Simulation summary

r²SCAN molecular dynamics predicts that the recoil ejection of H from the surface of a-Al2O3 with OH (reconstructed) (1.11 nm² slab at 0 K, outermost H launched along the outward normal, 1 bond to substrate O) (remark: not checked against measurements; a learned potential made the glass) has an estimated outward kinetic energy of the ejected H atom after a recoil of 6.896 eV of 0.13 eV and an estimated outward kinetic energy of the ejected H atom after a recoil of 8.007 eV of 1.60 eV.